DFT results

Compound, Symmetry, Case, Functional, Remark, Maximum spin magnetic moment on a single atom [μB], lab value
cubic LaFeF6, "Fm-3m, no. 225", "(001) surface plane, t_film = 12.8 Å", HSE12, -, 4.416, -
SrRuFeO6, P312, "Mn substituting for Fe, 1 in 6", DFT-PBEsol, doubtful, 2.137, -
tetragonal LiCaUF8, "I-4, no. 82", -, DFT-r2SCAN, -, 1.009, -
CaMn2I6, P-31m, -, vdW-DF-C09, -, 4.474, -
cubic lutetium trifluoride, "Pm-3m, no. 221", "neutral interstitial Cu atom, 32-atom supercell", DFT-HSE06, doubtful: two programs disagree under PBEsol, 0.557, -
orthorhombic LaNiO3, "Imma, no. 74", -, DFT-HSE06, -, 1.211, -
ε-titanium monoxide, -, "Cr substitutional on Ti (3-fold site), 1 out of 18", HISS, "doubtful: differences from other cells or methods may come from unequal k-meshes, smearings or other settings", 3.162, -
KMnCl3, I4/mcm, -, DFT-PBEsol, -, 4.302, "KMnCl3 (orthorhombic, Pnma): ordered moment = 3.78 μB (for Mn, 1.4 K)"
monoclinic samarium niobate, -, -, DFT-PBEsol, -, 4.929, -
Ca3CoMnO6, R-3c, -, DFT-r2SCAN, -, 2.641, -
monoclinic NaTmS2O8, "P2_1/m, no. 11", "(010) surface plane, t_film = 3.4 Å", DFT-HSE06, -, 1.943, -
tetragonal chromium dibromide, "P4_2/mnm, no. 136", "(001) surface plane, t_film = 5.6 Å", r²SCAN+rVV10, -, 3.902, -
orthorhombic MgCrFe2B4, "Pmmm, no. 47", "N substitutional on B (3-fold site), 1 out of 16", DFT-r2SCAN, -, 2.055, -
trigonal HfNb2VN4, "P3m1, no. 156", "(11-20) surface plane, t_film = 7.4 Å", DFT-r2SCAN, "doubtful: differences from other cells or methods may come from unequal k-meshes, smearings or other settings", 1.456, -
monoclinic Ba2LaNbO6, "P2_1/c, no. 14", "neutral Ba monovacancy, 40-atom supercell", r²SCAN+rVV10, -, 0.532, -
TiVO4, I41md, "(110) surface, 11.4 Å film", r²SCAN+D3(BJ), -, 1.294, -